{"formula": "bilayer of BiTeI (Te-Bi-I from the bottom) on BiTeI (I-Bi-Te from the bottom) in AcB AcB stacking", "case": "stacking listed bottom to top, anions in uppercase", "xc": "optB86b-vdW", "remark": "not checked against measurements", "absolute VBM position (referenced to the vacuum above) [eV]": -5.562, "CBM energy referenced to the top-surface vacuum level [eV]": -4.511}
{"formula": "4-layer stack of MoSi2N4 in AbBcBbA CaAbAaC AbBcBbA BcCaCcB stacking", "case": "stacking listed bottom to top, anions in uppercase", "xc": "HSE06 on r²SCAN+rVV10 geometries", "remark": "not checked against measurements", "Γ-point valence band edge referenced to the upper vacuum level [eV]": -5.588, "fraction of the VBM state localized on layer 1 from the bottom [%]": 6, "fraction of the VBM state localized on layer 2 from the bottom [%]": 87, "fraction of the VBM state localized on layer 3 from the bottom [%]": 7, "fraction of the VBM state localized on layer 4 from the bottom [%]": 0.00, "energy of the conduction band bottom at K with the top-side vacuum level set to zero [eV]": -3.492}
{"formula": "monolayer SnSiS2 in the SnS structure, Si and S on top, Sn and S at the bottom", "case": "relaxed from a polar initial structure", "xc": "HSE06 on r²SCAN+rVV10 geometries", "remark": "not checked against measurements; another form is lower than the polar one", "Γ-point valence band edge referenced to the upper vacuum level [eV]": -6.100, "energy of the conduction band bottom at Y with the top-side vacuum level set to zero [eV]": -4.551}
{"formula": "monolayer ZrSSe on monolayer SnS2, Se-Zr-S from the bottom, in AbC AbC stacking", "case": "stacking order: bottom → top, anions: uppercase, in-plane lattices: strained to match", "xc": "LDA", "remark": "not checked against measurements", "absolute VBM position (referenced to the vacuum above) [eV]": -5.883, "CBM energy referenced to the top-surface vacuum level [eV]": -5.538}
{"formula": "a bilayer of α-In2Se3-type In2S3 (fourfold side down) on α-In2Se3-type In2S3 (fourfold side up) in AcBbA BcCaB stacking", "case": "under a vertical pressure of 2 GPa, sites lettered from the bottom, anions in capitals", "xc": "HSE06 on r²SCAN+rVV10 geometries", "remark": "not checked against measurements; a layer's own planes slip at some shifts, so it may keep its form only by symmetry", "vacuum-aligned VBM (top-side vacuum, at fractional distance 0.29 from Γ to M) [eV]": -7.741, "fraction of the VBM state localized on layer 1 from the bottom [%]": 100, "fraction of the VBM state localized on layer 2 from the bottom [%]": 0.00, "conduction band minimum at Γ relative to the top vacuum level [eV]": -5.891, "layer 1 contribution to the CBM (layers counted from the bottom) [%]": 46, "layer 2 contribution to the CBM (layers counted from the bottom) [%]": 54}
{"formula": "bilayer of α-In2Se3-type Al2Se3 (fourfold side down) on α-In2Se3-type Al2Se3 (fourfold side up) in AcBbA CbBaC stacking", "case": "stacking listed bottom to top, anions in uppercase", "xc": "LDA", "remark": "not checked against measurements", "absolute VBM position (referenced to the vacuum above) [eV]": -6.627, "CBM energy referenced to the top-surface vacuum level [eV]": -5.230}
{"formula": "an α-In2Se3-type monolayer of Al2Se2Te (Se-Al-Se-Al-Te from the bottom)", "case": "relaxed from a polar start, fourfold metal below and sixfold above", "xc": "r²SCAN+rVV10", "remark": "not checked against measurements", "Γ-point valence band edge referenced to the upper vacuum level [eV]": -5.416, "conduction band minimum at Γ relative to the top vacuum level [eV]": -4.730}
{"formula": "3R-like WSi2N4 homobilayer with the stacking sequence AbBcBbA BcCaCcB", "case": "ε_xx = ε_yy = -2%, atomic planes listed from the bottom, A/B/C for anions and a/b/c for cations", "xc": "HSE06 on r²SCAN+rVV10 geometries", "remark": "not checked against measurements", "Γ-point valence band edge referenced to the upper vacuum level [eV]": -5.761, "fraction of the VBM state localized on layer 1 from the bottom [%]": 86, "fraction of the VBM state localized on layer 2 from the bottom [%]": 14, "energy of the conduction band bottom at K with the top-side vacuum level set to zero [eV]": -2.495, "layer 1 contribution to the CBM (layers counted from the bottom) [%]": 0.00, "layer 2 contribution to the CBM (layers counted from the bottom) [%]": 100}
{"formula": "a bilayer of SnSSe (Se-Sn-S from the bottom) on SnSe2 in AbC AcB stacking", "case": "sites lettered from the bottom, anions in capitals, strained to a common lattice", "xc": "r²SCAN+rVV10", "remark": "not checked against measurements", "vacuum-aligned VBM (top-side vacuum, at fractional distance 0.24 from Γ to M) [eV]": -6.514, "fraction of the VBM state localized on layer 1 from the bottom [%]": 96, "fraction of the VBM state localized on layer 2 from the bottom [%]": 4, "conduction band minimum at M relative to the top vacuum level [eV]": -5.507, "layer 1 contribution to the CBM (layers counted from the bottom) [%]": 47, "layer 2 contribution to the CBM (layers counted from the bottom) [%]": 53}
{"formula": "bilayer of HfSSe (Se-Hf-S from the bottom) on HfSSe (S-Hf-Se from the bottom) in AbC AbC stacking", "case": "stacking listed bottom to top, anions in uppercase", "xc": "LDA", "remark": "not checked against measurements", "absolute VBM position (referenced to the vacuum above) [eV]": -5.759, "CBM energy referenced to the top-surface vacuum level [eV]": -5.335}
{"formula": "antiparallel bilayer PbBr2 (CdI2 structure) in AbC AcB stacking", "case": "stacking listed bottom to top, anions in uppercase", "xc": "r²SCAN+rVV10", "remark": "not checked against measurements", "valence band edge E_v(K) relative to the vacuum above the top surface [eV]": -7.253, "fraction of the VBM state localized on layer 1 from the bottom [%]": 3, "fraction of the VBM state localized on layer 2 from the bottom [%]": 97, "conduction band minimum at Γ relative to the top vacuum level [eV]": -4.136, "layer 1 contribution to the CBM (layers counted from the bottom) [%]": 66, "layer 2 contribution to the CBM (layers counted from the bottom) [%]": 34}
{"formula": "ZrSSe/ZrSe2 heterobilayer (top/bottom) in AbC/BaC stacking, upper layer S-Zr-Se bottom to top", "case": "stacking order: bottom → top, anions: uppercase, in-plane lattices: strained to match", "xc": "rev-vdW-DF2 with spin-orbit coupling", "remark": "not checked against measurements", "Γ-point valence band edge referenced to the upper vacuum level [eV]": -5.599, "fraction of the VBM state localized on layer 1 from the bottom [%]": 99, "fraction of the VBM state localized on layer 2 from the bottom [%]": 1, "conduction band minimum at M relative to the top vacuum level [eV]": -5.443, "layer 1 contribution to the CBM (layers counted from the bottom) [%]": 99, "layer 2 contribution to the CBM (layers counted from the bottom) [%]": 1}
{"formula": "MgCl2 on SnS2 (antiparallel heterobilayer, AbC AcB stacking)", "case": "stacking order: bottom → top, anions: uppercase, in-plane lattices: strained to match", "xc": "rev-vdW-DF2 with spin-orbit coupling", "remark": "not checked against measurements", "vacuum-aligned VBM (top-side vacuum, at fractional distance 0.28 from Γ to M) [eV]": -6.806, "fraction of the VBM state localized on layer 1 from the bottom [%]": 100, "fraction of the VBM state localized on layer 2 from the bottom [%]": 0.00, "conduction band minimum at M relative to the top vacuum level [eV]": -5.318, "layer 1 contribution to the CBM (layers counted from the bottom) [%]": 99, "layer 2 contribution to the CBM (layers counted from the bottom) [%]": 1}
{"formula": "HfSSe (S-Hf-Se from the bottom) on ZrS2 bilayer in AbC BcA stacking", "case": "stacking order: bottom → top, anions: uppercase, in-plane lattices: strained to match", "xc": "HSE06 on r²SCAN+rVV10 geometries", "remark": "not checked against measurements", "Γ-point valence band edge referenced to the upper vacuum level [eV]": -6.361, "fraction of the VBM state localized on layer 1 from the bottom [%]": 0.00, "fraction of the VBM state localized on layer 2 from the bottom [%]": 100, "conduction band minimum at M relative to the top vacuum level [eV]": -5.176, "layer 1 contribution to the CBM (layers counted from the bottom) [%]": 83, "layer 2 contribution to the CBM (layers counted from the bottom) [%]": 17}
{"formula": "a bilayer of MoSiGeN4 (N-Si-N-Mo-N-Ge-N from the bottom) on WSi2N4 in AbBcBbA BcCaCcB stacking", "case": "sites lettered from the bottom, anions in capitals, strained to a common lattice", "xc": "r²SCAN+rVV10", "remark": "not checked against measurements", "Γ-point valence band edge referenced to the upper vacuum level [eV]": -5.564, "fraction of the VBM state localized on layer 1 from the bottom [%]": 98, "fraction of the VBM state localized on layer 2 from the bottom [%]": 2, "energy of the conduction band bottom at K with the top-side vacuum level set to zero [eV]": -4.267, "layer 1 contribution to the CBM (layers counted from the bottom) [%]": 0.00, "layer 2 contribution to the CBM (layers counted from the bottom) [%]": 100}
{"formula": "bilayer of GaSe-type GaInS2 (S-In-Ga-S from the bottom) on HfSe2 in AbC AbbA stacking", "case": "stacking order: bottom → top, anions: uppercase, in-plane lattices: strained to match", "xc": "rev-vdW-DF2", "remark": "not checked against measurements", "absolute VBM position (referenced to the vacuum above) [eV]": -5.368, "CBM energy referenced to the top-surface vacuum level [eV]": -4.881}
{"formula": "monolayer PtSSe on monolayer ZrS2, Se-Pt-S from the bottom, in AbC AbC stacking", "case": "stacking order: bottom → top, anions: uppercase, in-plane lattices: strained to match", "xc": "HSE06 on r²SCAN+rVV10 geometries", "remark": "not checked against measurements", "valence band maximum with respect to the top-side vacuum level, at 0.41 of the Γ→K distance [eV]": -6.956, "fraction of the VBM state localized on layer 1 from the bottom [%]": 4, "fraction of the VBM state localized on layer 2 from the bottom [%]": 96, "conduction band minimum at M relative to the top vacuum level [eV]": -5.941, "layer 1 contribution to the CBM (layers counted from the bottom) [%]": 99, "layer 2 contribution to the CBM (layers counted from the bottom) [%]": 1}
{"formula": "an antiparallel bilayer of GaSe-type AlS in AbbA CbbC stacking", "case": "sites lettered from the bottom, anions in capitals", "xc": "rev-vdW-DF2 with spin-orbit coupling", "remark": "not checked against measurements", "valence band maximum with respect to the top-side vacuum level, at 0.27 of the Γ→K distance [eV]": -6.201, "fraction of the VBM state localized on layer 1 from the bottom [%]": 50, "fraction of the VBM state localized on layer 2 from the bottom [%]": 50, "energy of the conduction band bottom at 0.96 of the Γ-to-M distance, measured from the vacuum level above [eV]": -4.332, "layer 1 contribution to the CBM (layers counted from the bottom) [%]": 50, "layer 2 contribution to the CBM (layers counted from the bottom) [%]": 50}
{"formula": "an antiparallel bilayer of H-WTe2 in AbA BaB stacking", "case": "sites lettered from the bottom, anions in capitals", "xc": "LDA", "remark": "not checked against measurements", "absolute VBM position (referenced to the vacuum above) [eV]": -4.906, "CBM energy referenced to the top-surface vacuum level [eV]": -3.902}
{"formula": "parallel bilayer of CdI2-type ZnCl2 on GaS in AbbA CaB stacking", "case": "stacking order: bottom → top, anions: uppercase, in-plane lattices: strained to match", "xc": "HSE06 on r²SCAN+rVV10 geometries", "remark": "not checked against measurements", "valence band maximum with respect to the top-side vacuum level, at 0.27 of the Γ→K distance [eV]": -6.739, "fraction of the VBM state localized on layer 1 from the bottom [%]": 97, "fraction of the VBM state localized on layer 2 from the bottom [%]": 3, "conduction band minimum at M relative to the top vacuum level [eV]": -3.480, "layer 1 contribution to the CBM (layers counted from the bottom) [%]": 98, "layer 2 contribution to the CBM (layers counted from the bottom) [%]": 2}
{"formula": "a bilayer of PtSSe (Se-Pt-S from the bottom) on GaS in AbbA CbA stacking", "case": "sites lettered from the bottom, anions in capitals, strained to a common lattice", "xc": "rev-vdW-DF2", "remark": "not checked against measurements", "absolute VBM position (referenced to the vacuum above) [eV]": -6.542, "CBM energy referenced to the top-surface vacuum level [eV]": -5.023}
{"formula": "bilayer of GaSe-type GaInS2 (S-Ga-In-S from the bottom) on GaSe in AbbA CaaC stacking", "case": "stacking order: bottom → top, anions: uppercase, in-plane lattices: strained to match", "xc": "r²SCAN+rVV10", "remark": "not checked against measurements", "valence band maximum with respect to the top-side vacuum level, at 0.14 of the Γ→K distance [eV]": -6.288, "fraction of the VBM state localized on layer 1 from the bottom [%]": 70, "fraction of the VBM state localized on layer 2 from the bottom [%]": 30, "conduction band minimum at Γ relative to the top vacuum level [eV]": -4.480, "layer 1 contribution to the CBM (layers counted from the bottom) [%]": 10, "layer 2 contribution to the CBM (layers counted from the bottom) [%]": 90}
{"formula": "a bilayer of PtSSe (S-Pt-Se from the bottom) on SnS2 in AbC AbC stacking", "case": "sites lettered from the bottom, anions in capitals, strained to a common lattice", "xc": "rev-vdW-DF2", "remark": "not checked against measurements", "absolute VBM position (referenced to the vacuum above) [eV]": -5.521, "CBM energy referenced to the top-surface vacuum level [eV]": -4.836}
{"formula": "one-layer GaInSSe2 sheet isostructural with α-In2Se3, atomic layers Se-Ga-S-In-Se counted from the bottom", "case": "relaxed from a polar starting structure with the fourfold-coordinated metal at the bottom and the sixfold-coordinated one on top", "xc": "r²SCAN", "remark": "not checked against measurements", "absolute VBM position (referenced to the vacuum above) [eV]": -6.503, "CBM energy referenced to the top-surface vacuum level [eV]": -5.620}